Calculated properties

When AgZn$_{2}$I$_{5}$ [P1, triclinic] (P = 3 GPa) is calculated with r2SCAN meta-GGA, the static dielectric constant is 9. When Ti$_{4}$PtCu [Cmmm, orthorhombic] is calculated with optB86b-vdW, the electronic density of states near the Fermi level (within about 0.4 eV) is 0.859 states/eV per atom. We ran DFT (PBEsol) on TiSe$_{2}$ [Pbcn, orthorhombic] (remark: doubtful) and found that its electronic density of states near the Fermi level (within about 0.4 eV) is 0.414 states/eV per atom. We ran DFT-LDA on antiperovskite Co$_{3}$InN and found that its electronic density of states near the Fermi level (within about 0.2 eV) is 0.792 states/eV per atom, its DOS spin polarization near E$_{F}$ is -29.85 % and its largest single-site spin moment (m$_{max}$) is 0.778 μB.